Q: What does DFT-PBEsol give for orthorhombic TiNb₂Mo₃ (Cmm2) (biaxially strained by +2.4% in the (100) plane)?
A: The D(E) averaged from about 0.2 eV below to about 0.2 eV above EF is 1.058 states/eV per atom, the E_strain is 19.46 meV atom⁻¹ and the avg. in-plane stress (+ = tension) is 7.462 GPa.

Task: estimate the DFT (LDA) result for B11 TiAu (P4/nmm) ([110], [001] shear strain component = +3.38%).
Answer: D(E) averaged from about 0.2 eV below to about 0.2 eV above EF 0.513 states/eV per atom, mean Fermi velocity ⟨vF⟩ 4.185 10⁵ m/s, E_strain 6.044 meV atom⁻¹ and shear stress σs 3.538 GPa

Task: estimate the DFT-HSE06 result for tetragonal TaGe (I4₁md) (at the lattice parameters of TaP).
Answer: D(E) averaged from about 0.2 eV below to about 0.2 eV above EF 0.627 states/eV per atom and mean Fermi velocity ⟨vF⟩ 2.991 10⁵ m/s

Task: estimate the DFT-HSE06 result for Rh2Au3 (I4/mmm).
Answer: D(E) averaged from about 0.2 eV below to about 0.2 eV above EF 0.462 states/eV per atom, spin polarization near the Fermi level -46.07 % and maximum atom-resolved spin moment 1.376 Bohr magnetons

Q: What does DFT-PBEsol give for monoclinic ordered SrHg₂Al₀.₅In₀.₅Si (C2)?
A: The D(E) averaged from about 0.2 eV below to about 0.2 eV above EF is 0.255 states/eV per atom, the shear modulus (VRH average) is 24.63 GPa, the Hill-averaged Young's modulus is 64.60 GPa, the Voigt-Reuss-Hill Poisson ratio ν_VRH is 0.311, the polycrystalline longitudinal elastic wave velocity vl is 3.276 km/s and the isotropic aggregate VS is 1.714 km/s.

Task: estimate the rev-vdW-DF2 result for trigonal TiV₂WN₄ (P3m1) (at the lattice parameters of TiTa₂WN₄).
Answer: D(E) averaged from about 0.2 eV below to about 0.2 eV above EF 0.341 states/eV per atom

Task: estimate the DFT-r2SCAN result for orthorhombic TaPt₂ (Cmcm) ([001], [100] shear strain component = +4.5%).
Answer: D(E) averaged from about 0.2 eV below to about 0.2 eV above EF 0.357 states/eV per atom, E_strain 9.952 meV atom⁻¹ and shear stress σs 4.471 GPa

Q: What does DFT-HSE06 give for BaCu2Si (P63/mmc)?
A: The D(E) averaged from about 0.2 eV below to about 0.2 eV above EF is 0.285 states/eV per atom.